Calculated properties

SevenNet-0+D3(BJ) (machine-learned potential) gives AuInTe2 in P1 a shear modulus (VRH average) of 6.86 GPa, an E_VRH of 19.25 GPa, an ω_max(Γ) of the simulation cell of 161.1 cm⁻¹ and a ν_VRH of 0.403.
SevenNet-l3i5 (machine-learned potential) predicts that VNi2Si3 in P-4m2 has a shear modulus (VRH average) of 41.56 GPa, an E_VRH of 115.8 GPa, a single-crystal elastic constant C11 of 234.9 GPa, a single-crystal elastic constant C12 of 138.9 GPa, a single-crystal elastic constant C13 of 162.4 GPa and a single-crystal elastic constant C33 of 217.2 GPa.
PET-OMat-S (machine-learned potential) predicts that NaLi2LaBi2 in P-3m1 has a shear modulus (VRH average) of 25.65 GPa, an E_VRH of 60.98 GPa, a single-crystal elastic constant C11 of 72.64 GPa, a single-crystal elastic constant C12 of 13.80 GPa, a single-crystal elastic constant C13 of 17.27 GPa and a single-crystal elastic constant C33 of 53.91 GPa.
PET-MAD-S 1.6 (machine-learned potential) predicts that Ta3Ge4Si2 in C222 has a shear modulus (VRH average) of 124.8 GPa, an E_VRH of 292.2 GPa, a ν_VRH of 0.170, a longitudinal wave velocity of the polycrystalline aggregate of 5.420 km s⁻¹, a transverse sound velocity v_t of the polycrystalline aggregate of 3.417 km s⁻¹ and a Debye temperature from elastic constants of 450.5 K.
MACE-MPA-0 (machine-learned potential) predicts that BeZn4Se5 in I-4 has a shear modulus (VRH average) of 29.56 GPa, an E_VRH of 76.45 GPa, a single-crystal elastic constant C11 of 94.65 GPa, a single-crystal elastic constant C12 of 41.30 GPa, a single-crystal elastic constant C13 of 49.25 GPa and a single-crystal elastic constant C33 of 85.75 GPa.
GGA-PBEsol predicts that TiMo3N4 in P-3m1 has a shear modulus (VRH average) of 224.1 GPa, an E_VRH of 556.1 GPa, a single-crystal elastic constant C11 of 613.4 GPa, a single-crystal elastic constant C12 of 211.7 GPa, a single-crystal elastic constant C13 of 200.8 GPa and a single-crystal elastic constant C33 of 776.4 GPa.
PET-OMAD-S (machine-learned potential) gives In2Te5 in I4/m a shear modulus (VRH average) of 15.89 GPa, an E_VRH of 38.58 GPa, a single-crystal elastic constant C11 of 42.83 GPa, a single-crystal elastic constant C12 of 7.99 GPa, a single-crystal elastic constant C13 of 12.43 GPa and a single-crystal elastic constant C33 of 53.26 GPa.
PET-OMat-S (machine-learned potential) predicts that Nb3VC2N2 in Pmm2 has a shear modulus (VRH average) of 137.3 GPa, an E_VRH of 349.9 GPa, a ν_VRH of 0.274, a longitudinal wave velocity of the polycrystalline aggregate of 7.767 km s⁻¹, a transverse sound velocity v_t of the polycrystalline aggregate of 4.334 km s⁻¹ and a Debye temperature from elastic constants of 649.2 K.